First-principles data

dielectric-dependent range-separated hybrid r2SCAN run on Hf-site W in free-standing 1T-HfS2 single layer finished: most stable charge with Fermi level in mid gap = 0.00 e, highest stable charge = 2 e, lowest stable charge = -1 e
CCSD(T)//ωB97X-D3(BJ) run on gas-phase dissociative ionization e⁻ + BMe2(NSi2H6) → BMe2 + NSi2H6⁺ (rearranged) + 2 e⁻ (remark: not checked against measurements) finished: thermochemical threshold energy at 0 K = 11.59 eV
r2SCAN ΔSCF on HSE06 geometries run on amorphous HfO2/amorphous InGa3Zn2O8 heterostructure, O atom (bonded to 3 Hf at 2.05 to 2.11 Å; 4.0 Å from the defect's centre; 3.9 Å into the amorphous HfO2 from the interface) at an O vacancy (charge +2; 5.8 Å into the amorphous HfO2 from the interface) in a stack (remark: atoms' shifts narrowly missed their lab check; one small model of the interface) finished: core-level O 1s binding-energy shift (relative to the same atom without the defect) = 0.50 eV
r2SCAN-D4//ωB97X-D3(BJ) run on gaseous SnOF2, name: difluorooxotin (remark: not checked against measurements) finished: vertical ionization energy = 11.07 eV, adiabatic ionization energy = 10.69 eV, vertical electron affinity = 1.80 eV, adiabatic electron affinity = 3.14 eV, anion vertical detachment energy = 3.97 eV
PBEsol on rescaled r2SCAN geometries (VASP) run on aluminum nitride (AlN) (F-43m), Y on Al's site at the intrinsic stacking fault on (111), charge 0 (remark: not checked against measurements) finished: segregation energy (on the site nearest the fault plane, negative if bound) = -0.053 eV, segregation energy (on the lowest site near the fault, negative if bound) = -0.129 eV
r2SCAN run on amorphous InGaZnO4, O atom (bonded to 1 In, 2 Ga and 1 Zn; 2.85 Å from the defect) at an O vacancy holding two H (charge +2; as one H on metal and a hydroxyl; the missing O was bonded to 1 In, 1 Ga and 1 Zn; nearest metals Zn at 1.9 Å, Ga at 2.0 Å, In at 2.5 Å, Ga at 2.7 Å and Ga at 3.1 Å) (remark: not checked against measurements; a learned potential made the glass; without the cell's charged background, about 0.2 eV higher per unit of positive charge; with the core hole its sign may differ) finished: initial-state O 1s binding-energy shift (relative to its element's mean in the defect-free film) = -0.02 eV, initial-state O 1s binding-energy shift (relative to the same atom without the defect) = 0.05 eV
r2SCAN+rVV10//rev-vdW-DF2 run on reaction AlI* + H* → Al* + HI* on Al/Ni-terminated NiAl(110) (remark: this method puts whole depositions too far uphill) finished: reaction energy (each species adsorbed separately) = 2.45 eV
r2SCAN run on cadmium sulphide (CdS) (P6_3mc), Co on Cd's site at the I2 stacking fault on (0001), charge 0 finished: magnetic moment of Co (on the site nearest the fault plane) = 2.50 μB, magnetic moment of Co (far from the fault) = 2.50 μB